{"compound": "Ga5Al3As8", "space_group": "P-4m2", "system": "Te substituting for As (next to 1 Al and 3 Ga), 1 in 32", "method": "r²SCAN", "lattice parameter a [Å]": 8.058, "unit-cell parameter c [Å]": 5.693, "average of the 4 shortest interatomic distances from the doping site [Å]": 2.698, "change in average atomic volume [%]": 1.312}
{"compound": "NbRu5Si4(110) surface", "space_group": "P4/mmm, #123", "system": "8.2 Å film", "method": "r²SCAN", "surface energy γ [J/m2]": 2.1}
{"compound": "ZrRuAl", "space_group": "P31m, #157", "system": "tin substituting for aluminum (SnAl), 1 in 9", "method": "HSE06", "electronic density of states near the Fermi level (within about 0.4 eV) [states/eV per atom]": 0.523}
{"compound": "Cs2TlMnCl6", "space_group": "Fm-3m, #225", "method": "PBEsol", "cell volume per atom [Å³ per atom]": 29}